zinc monoxide, Ag_Zn-H_i pair by r2SCAN → E(+1/0) - E_VBM -0.02 eV
In6Se7 [P21/m, monoclinic], F_Se defect, Wyckoff position 2e at (0.16, 0.25, 0.49) by HSE06 → E(+1/0) - E_VBM 0.31 eV, E_CBM - E(+1/0) 0.00 eV